{"compound": "Ti(OiPr)4 adsorbed on Ge(100)-(2×1), with one OH and one H on each dimer, and every OH on the same side of the row", "system": "coverage 0.39 per nm², reacted: TiC12H29O5 (with OH from the surface, on Ge)", "method": "HSE06-D3//r2SCAN+rVV10", "remark": "not checked against measurements; other products may be lower", "reactive adsorption energy from the gas (negative if exothermic) [eV]": -1.29}
{"compound": "HBr on an AlN(101̄0) slab terminated by one NH₂ per top Al atom and one H per top N atom", "system": "coverage 1.08 per nm², reacted: split into Br (unbound) and H (on N), 1 Br-H bond opened", "method": "RPBE-D3//r2SCAN+rVV10", "remark": "not checked against measurements; other products may be lower", "reactive adsorption energy from the gas (negative if exothermic) [eV]": -1.62}
{"compound": "WCl₅(ads) on bare monoclinic-phase HfO₂(001)", "system": "coverage 0.95 per nm², reacted: split into WCl4 (on Hf and O) and Cl (on Hf), 1 W-Cl bond opened", "method": "HSE06-D3//r2SCAN+rVV10", "remark": "not checked against measurements; the surface is metastable, as it has a lower form; other products may be lower", "reactive adsorption energy from the gas (negative if exothermic) [eV]": -5.10}